trigonal HfPtS2Se2 (P3m1, #156), Te_Se defect (next to 3 Pt), 1 of 8 replaced by r²SCAN+rVV10 (remark: doubtful: it includes the strain energy of another functional's geometry) => substitution energy 0.3 eV